ZnLaPt2Al2 intermetallic (space group P-3m1); PBEsol; average volume per atom 18.6 Å^3/atom